Task: estimate the r2SCAN, with independent particles result for Bi2Ir5RhTi2Hf4Sb4 [P2_1/m, #11].
Answer: film extinction coefficient at 365 nm 2.72 and real part of the film's complex refractive index at 365 nm 3.14

Q: What does r2SCAN with the gap of HSE06, with independent particles give for NiScAs [F-43m, #216]?
A: The film extinction coefficient at 365 nm is 2.18 and the real part of the film's complex refractive index at 365 nm is 3.52.

Task: estimate the r2SCAN with the gap of HSE06, with independent particles result for skutterudite Ir2Sn3Te3.
Answer: film extinction coefficient at 365 nm 2.84 and real part of the film's complex refractive index at 365 nm 4.08

Q: What does r2SCAN, with independent particles give for Re5WTi2 [R-3m, #166]?
A: The film extinction coefficient at 365 nm is 3.32 and the real part of the film's complex refractive index at 365 nm is 3.77.

Q: What does r2SCAN+rVV10 with the gap of HSE06, with independent particles give for Pb2Ag2Te2Se [R-3m, #166]?
A: The film extinction coefficient at 365 nm is 3.51 and the real part of the film's complex refractive index at 365 nm is 2.95.

Q: What does r2SCAN, with independent particles give for Ru3ScC [Pm-3m, #221]?
A: The film extinction coefficient at 365 nm is 3.76 and the real part of the film's complex refractive index at 365 nm is 3.81.

Q: What does r2SCAN+rVV10 with the gap of HSE06, with independent particles give for Ge2SbAs3 [Pbam]?
A: The film extinction coefficient at 365 nm is 2.51 and the real part of the film's complex refractive index at 365 nm is 4.01.

Task: estimate the r2SCAN with the gap of HSE06, with independent particles result for NaCaTiTaO6 [P21].
Answer: film extinction coefficient at 365 nm 0.00 and real part of the film's complex refractive index at 365 nm 2.34